Simulation summary

Crystal & Symmetry & System & Method & Remark & Result \\
\hline
tetragonal Fe4 Pd1 Pt4 & I4/mmm, tetragonal & - & DFT-PBEsol & - & D(E) averaged from about 0.4 eV below to about 0.4 eV above EF 1.007 states/eV per atom; spin polarization P close to the Fermi level -40.97 %; largest atomic spin magnetic moment 2.900 μB; formation energy referenced to the I4/mmm phases of Fe4Pd5 and Fe4Pt5 -3.428 meV per atom \\
monoclinic Au11 Cu1 Si2 & Cm, monoclinic & two widely spaced dopants & DFT (LDA) & - & D(E) averaged from about 0.4 eV below to about 0.4 eV above EF 0.293 states/eV per atom \\
Ti3W5 & C2/m & neutral Ti-on-W antisite (next to 2 Ti and 6 W), 24-atom cell & HISS & - & D(E) averaged from about 0.4 eV below to about 0.4 eV above EF 0.688 states/eV per atom \\
La3RhPt2In3 & P31m & - & hybrid DFT (HSE06) & - & D(E) averaged from about 0.4 eV below to about 0.4 eV above EF 0.593 states/eV per atom \\
trigonal Ir1 Sc6 Te2 & P31m, trigonal & point defect Co_Ir, 1 out of 6 & DFT-PBEsol & - & D(E) averaged from about 0.4 eV below to about 0.4 eV above EF 1.038 states/eV per atom \\
tetragonal In1 Ir1 Rh1 Zr1 & I-4m2, tetragonal & - & HSE12s & - & D(E) averaged from about 0.4 eV below to about 0.4 eV above EF 0.204 states/eV per atom \\
monoclinic S2 Se2 Sn1 Zr1 & C2/m, monoclinic & point defect Sb_Sn, 1 out of 6 & rVV10 & - & D(E) averaged from about 0.4 eV below to about 0.4 eV above EF 0.342 states/eV per atom \\
cubic Ag7 Au1 & Fm-3m, cubic & point defect Pt_Ag (next to 12 Ag), 1 out of 28 & HSEsol & - & D(E) averaged from about 0.4 eV below to about 0.4 eV above EF 0.219 states/eV per atom \\
tetragonal Ca2 Ge3 Ir4 Zn1 & P-4m2, tetragonal & - & DFT (r2SCAN) & - & D(E) averaged from about 0.4 eV below to about 0.4 eV above EF 0.352 states/eV per atom \\
D024 TiPt3 & - & point defect Cd_Pt (site 1 of 2), 1 out of 24 & DFT-PBEsol & - & D(E) averaged from about 0.4 eV below to about 0.4 eV above EF 0.616 states/eV per atom \\
orthorhombic Ag1 Ni1 O4 Pt1 & Imma, orthorhombic & - & AM05 & - & D(E) averaged from about 0.4 eV below to about 0.4 eV above EF 0.282 states/eV per atom; spin polarization P close to the Fermi level 56.01 %; largest atomic spin magnetic moment 0.739 μB \\
tetragonal Hf5 Rh4 Zn1 & P4/mmm, tetragonal & point defect Nb_Hf (site 1 of 3), 1 out of 20 & DFT (r2SCAN) & - & D(E) averaged from about 0.4 eV below to about 0.4 eV above EF 0.715 states/eV per atom \\
Sc3PtGa5 & P-62m & - & hybrid DFT (HSE06) & - & D(E) averaged from about 0.4 eV below to about 0.4 eV above EF 0.189 states/eV per atom \\
trigonal N1 Si3 Zr5 & P-31m, trigonal & neutral point defect Vac_Zr (17-fold site), 54 atoms/cell & HISS & - & D(E) averaged from about 0.4 eV below to about 0.4 eV above EF 0.321 states/eV per atom \\
tetragonal Pt & I4/mmm, tetragonal & point defect Lu_Pt, 1 out of 36 & r²SCAN+SOC & - & D(E) averaged from about 0.4 eV below to about 0.4 eV above EF 1.264 states/eV per atom \\
orthorhombic Ni1 Ta3 V2 & Cmmm, orthorhombic & - & DFT (r2SCAN) & - & D(E) averaged from about 0.4 eV below to about 0.4 eV above EF 1.105 states/eV per atom; formation energy referenced to the Cmmm phases of V5Ni and Ta5Ni -21.55 meV per atom \\
orthorhombic Ni2 Pt5 Si1 & Pbam, orthorhombic & neutral point defect Vac_Pt (next to 4 Ni, 7 Pt and 1 Si), 32 atoms/cell & DFT (LDA) & - & D(E) averaged from about 0.4 eV below to about 0.4 eV above EF 1.227 states/eV per atom; spin polarization P close to the Fermi level -12.88 %; total spin magnetic moment of the cell 2.988 μB; largest atomic spin magnetic moment 0.341 μB \\
triclinic Al1 Si2 Zr2 & P-1, triclinic & point defect Ga_Al, 1 out of 6 & DFT-PBEsol & - & D(E) averaged from about 0.4 eV below to about 0.4 eV above EF 0.437 states/eV per atom \\
triclinic Co2 Sn13 & P-1, triclinic & point defect Pb_Sn (site 1 of 7), 1 out of 26 & hybrid DFT (HSE06) & - & D(E) averaged from about 0.4 eV below to about 0.4 eV above EF 0.328 states/eV per atom \\
orthorhombic Pd1 Pt4 Yb1 & Cmmm, orthorhombic & - & DFT (r2SCAN) & doubtful: two programs disagree under PBEsol & D(E) averaged from about 0.4 eV below to about 0.4 eV above EF 0.671 states/eV per atom; formation energy referenced to the P6/mmm phases of YbPt5 and YbPd5 9.783 meV per atom \\
rhombohedral Li1 S2 Sn1 & R-3m, rhombohedral & neutral point defect Vac_Li, 28 atoms/cell & SG4 & - & D(E) averaged from about 0.4 eV below to about 0.4 eV above EF 0.333 states/eV per atom \\
tetragonal As4 Ni3 Pd1 Sr2 & P-4m2, tetragonal & - & DFT-PBEsol & - & D(E) averaged from about 0.4 eV below to about 0.4 eV above EF 0.583 states/eV per atom \\
monoclinic Co1 S1 Sb1 & P2_1/c, monoclinic & - & revTPSS & doubtful: the average over energy may be far from the value at the Fermi level itself, and can even change the other way & D(E) averaged from about 0.4 eV below to about 0.4 eV above EF 0.249 states/eV per atom \\
tetragonal Al1 Mo2 W1 & P4_2/mmc, tetragonal & neutral point defect O_i, 32 atoms/cell & hybrid DFT (HSE06) & - & D(E) averaged from about 0.4 eV below to about 0.4 eV above EF 0.363 states/eV per atom \\
Pt2Ga3 & C2/m & - & SG4 & - & D(E) averaged from about 0.4 eV below to about 0.4 eV above EF 0.243 states/eV per atom \\
gamma-VH2 & Fm-3m, cubic & - & TASK & - & D(E) averaged from about 0.4 eV below to about 0.4 eV above EF 0.473 states/eV per atom \\
MgYAgAu & I4/mmm & - & DFT (LDA) & - & D(E) averaged from about 0.4 eV below to about 0.4 eV above EF 0.567 states/eV per atom \\
La4Fe4Si5Ge3 & Cm & - & DFT (r2SCAN) & - & D(E) averaged from about 0.4 eV below to about 0.4 eV above EF 0.523 states/eV per atom; formation energy referenced to the P21/m phases of LaFeSi2 and LaFeGe2 -14.09 meV per atom \\
tetragonal Hf1 Pd9 Sn2 & P4/mmm, tetragonal & point defect Sb_Sn, 1 out of 4 & DFT (r2SCAN) & - & D(E) averaged from about 0.4 eV below to about 0.4 eV above EF 0.259 states/eV per atom \\
tetragonal Al1 Ca2 Ga1 O2 Y4 & I4/mmm, tetragonal & - & HISS & - & D(E) averaged from about 0.4 eV below to about 0.4 eV above EF 0.359 states/eV per atom; shear modulus (VRH average) 60.65 GPa; Young's modulus (Voigt–Reuss–Hill average) 145.5 GPa; maximum phonon frequency at Γ (simulation cell) 418.2 cm-1; VRH Poisson's ratio 0.200; aggregate compressional wave velocity VP 6.013 km s⁻¹ \\
MoSi2-type Au2Al & I4/mmm, tetragonal & point defect Pb_Al, 1 out of 9 & DFT-PBEsol & - & D(E) averaged from about 0.4 eV below to about 0.4 eV above EF 0.281 states/eV per atom \\
orthorhombic Ir1 Y1 Zn1 & Cmcm, orthorhombic & neutral point defect Y_Zn, 36 atoms/cell & hybrid DFT (HSE06) & - & D(E) averaged from about 0.4 eV below to about 0.4 eV above EF 0.383 states/eV per atom \\